WC gives CsCl-type cobalt monosilicide (space group Pm-3m) a density of states N(E) averaged over approximately E<sub>F</sub> ± 0.2 eV of 0.880 states/eV per atom, a spin polarisation in the vicinity of the Fermi level of -54.95 % and a highest spin magnetic moment among all atomic sites of 0.498 Bohr magnetons.